Computed values

Hf-Ti-Ru-Al compound HfTi2Ru3Al6 (Imm2) | LDA | TiRuAl2–HfRuAl2 mixing energy (F-43m endmembers as reference) 1.545 meV atom⁻¹